Computed values

crystal & space group & theory & result \\
\hline
MgHf₂O₅ & Cmcm & r2SCAN & ρ 7.315 g/cm³; mean NN distance 2.008 Å; a-axis lattice constant 3.939 Å; length of lattice vector b 10.26 Å; lattice parameter c 10.36 Å; mean distance d_avg of the 6 nearest atoms from the Hf site 2.082 Å \\
B₄NPAs₂ & R3m & r2SCAN & formation enthalpy -0.05 eV atom⁻¹ \\
Fe2CoNi3B6 & Amm2 & PBE & magnetization M 0.22 μB per atom \\
AuCuSn₂ & P3m1 & r2SCAN & formation enthalpy -0.08 eV atom⁻¹ \\